InGa6As7 (Cm), P substitutional on As (P_As) (site 5 of 7), 1 out of 21; DFT-LDA (remark: doubtful: it includes the strain energy of another functional's geometry); substitutional energy -0.11 eV